DFT results

| Crystal | Symmetry | System | Functional | Result |
|---|---|---|---|---|
| HfBaSe$_{3}$ | No. 63 | (001)-oriented surface, 13.0 Å film | BEEF-vdW | electron affinity (EA) 3.9 eV |
| Ni$_{4}$Pd$_{3}$Co | No. 139 | - | PBEsol | C13 178.9 GPa; C33 283.3 GPa; C44 125.5 GPa; largest local magnetic moment (spin contribution) 1.957 μB; ν$_{H}$ 0.314; v$_{L}$ (polycrystal) 5.656 km s⁻¹ |
| MgCdS2 | Pna21 | (100) surface, 10.6 Å film | SCAN | ionization energy 6.5 eV |
| ZnRuZr$_{2}$ | No. 123 | (110)-oriented surface, 9.2 Å film | PBEsol | surface energy σ 1.8 J m-2 |
| AlScY$_{2}$O$_{6}$ | No. 148 | (11-20)-oriented surface, 8.2 Å film | r2SCAN | electron affinity (EA) 2.1 eV |
| IrFe$_{3}$ | No. 59 | (100)-oriented surface, 4.0 Å film | HISS | density of electronic states g(E) within roughly 0.2 eV on either side of the Fermi level 0.278 states/eV per atom; degree of spin polarisation around E$_{F}$ -31.52 %; largest local magnetic moment (spin contribution) 3.384 μB |
| GeSi$_{2}$ | No. 38 | Ge-site Bi (next to 1 Ge and 3 Si), 1 in 12 | HSE06 | theoretical largest energy gap near the Fermi level 0.757 eV; theoretical E$_{gap}$ (HOMO-LUMO) 0.000 eV |
| C15 Ni$_{2}$Ce | - | - | PBEsol | density of electronic states g(E) within roughly 0.4 eV on either side of the Fermi level 2.140 states/eV per atom |